| Compound | System | Functional | Remark | Result |
|---|---|---|---|---|
| H-covered Si(001)-2×1, with one Sb atom as the first atom's partner in its dimer | reaction H* + H* → H2(g) (recombinative desorption) at neighbouring atoms of two dimers in one row (Si-H and Si-H), no H on Sb, 2.36 nm² cell | transition-state theory on RPBE//r2SCAN+rVV10 | r2SCAN+rVV10 missed its lab check on barriers | log10(k/s⁻¹) at 400 °C -1.7; log10(k/s⁻¹) at 600 °C 2.0; log10(k/s⁻¹) at 800 °C 4.3; log10(k/s⁻¹) at 1000 °C 5.8 |
| α-cristobalite SiO₂(101) with 4.9 single Si-OH groups per nm² | reaction Y-O-H* + Hf(NMe2)4 → Y-O-Hf(NMe2)3* + HNMe2 (next cycle's ligand exchange; following O-H* + YCp3 → O-Y(C5H5)2* + CpH and then O-Y(C5H5)2* + H2O → O-Y(C5H5)(OH)* + CpH and then O-Y(C5H5)(OH)* + H2O → O-Y(OH)2* + CpH; the grafted Y is bonded to three O and one OH of the surface), 1.63 nm² cell | transition-state theory on r2SCAN+rVV10 | this method missed its lab check on barriers; a barrierless path may exist; a lower path may exist; a surface group had already gained or lost an atom, unlike in the equation; the reference surface relaxed to a lower form; the starting fragment isn't quite the equation's | log10(k/s⁻¹) from the adsorbed state at 100 °C 10.5; log10(k/s⁻¹) from the adsorbed state at 200 °C 10.9; log10(k/s⁻¹) from the adsorbed state at 300 °C 11.2; log10(k/s⁻¹) from the adsorbed state at 400 °C 11.4 |
| β-Si3N4(0001) with 6.0 NH2 and 6.0 NH per nm² | etch step (*N)2(*NH)Si(OH) + HF(g) + H2O(g) → (*N)2(*NH)SiF + H2O(g) + H2O(g) (HF replacing OH, with H2O as the proton's relay), 1.50 nm² cell | transition-state theory on HSE06-D3(BJ)//r2SCAN+rVV10 with a CCSD(T) cluster correction | r2SCAN+rVV10 missed its lab check on barriers; a higher saddle may lie on the way | log10(k/s⁻¹) for barrier crossing from the adsorbed state at 25 °C -19.0; log10(k/s⁻¹) for barrier crossing from the adsorbed state at 250 °C -6.0; log10(k/s⁻¹) for barrier crossing from the adsorbed state at 600 °C 0.9 |
| otherwise H-terminated Si(111) | reaction Cl* + H* → HCl(g) (recombinative desorption) at two neighbouring top atoms (Ge-Cl and Ge-H), 1.15 nm² cell | transition-state theory on r2SCAN+rVV10 | this method missed its lab check on barriers; a state with two lone dangling bonds may have a lower, spin-polarized form; the products lie above the transition state; the saddle may be that of another motion | log10(k/s⁻¹) at 400 °C -2.3; log10(k/s⁻¹) at 600 °C 1.6; log10(k/s⁻¹) at 800 °C 4.0; log10(k/s⁻¹) at 1000 °C 5.7 |
| H-covered Si(001)-2×1, strained by +1.5% in its plane | reaction PH3(g) + H* → PH2* + H2(g) (exchange with a surface group; the two bonds swap partners) at a surface Si atom, 2.44 nm² cell | transition-state theory on HSE06-D3(BJ)//r2SCAN+rVV10 | not checked against measurements | log10(k/s⁻¹) from the adsorbed state at 800 °C 2.2 |
| H/Ge(001)-(2×1) | reaction H* + H* → H2(g) (recombinative desorption; both atoms leave one Ge atom) with both atoms from the first of two neighbouring top atoms that aren't dimerised (GeH-H and SnH-H), 2.56 nm² cell | transition-state theory on ωB97M-V//r2SCAN+rVV10 | r2SCAN+rVV10 missed its lab check on barriers | log10(k/s⁻¹) at 300 °C -1.7; log10(k/s⁻¹) at 400 °C 0.6; log10(k/s⁻¹) at 500 °C 2.3 |
| H-precovered 4H-SiC(0001̄) surface with bilayer steps, bare only where the reaction needs open sites | reaction C2H5* → H* + C2H4(g) (β-hydride elimination; the group's β H atom goes to the Si atom that bore the alkyl) at two neighbouring atoms of a step's edge (Si-C2H5 and Si-H), 2.62 nm² cell | transition-state theory on rev-vdW-DF2//r2SCAN+rVV10 | not checked against measurements | log10(k/s⁻¹) at 1100 °C 2.3; log10(k/s⁻¹) at 1350 °C 4.0; log10(k/s⁻¹) at 1600 °C 5.3 |
| bare Ru(0001) surface | reaction C5H5* + H* → CpH (ligand's removal by adsorbed hydrogen; following CpH → C5H5* + H*), 1.01 nm² cell | transition-state theory on rev-vdW-DF2//r2SCAN+rVV10 | not checked against measurements; the products lie above the transition state | log10(k/s⁻¹) at 100 °C 2.0; log10(k/s⁻¹) at 200 °C 4.4; log10(k/s⁻¹) at 300 °C 5.9; log10(k/s⁻¹) at 400 °C 7.0 |